Calculations on Zn at the Ga position (ZnGa) in tetragonal Ga2SiS (I-42d) (on 1 of 20 sublattice sites) with PBEsol (remark: doubtful) yield a net spin moment of the cell of 0.417 μB and a largest spin moment on one atom of 0.049 μB. Calculations on orthorhombic RbLiZnTeS (C222_1) with HSE06 yield a formation energy of -1.10 eV/atom.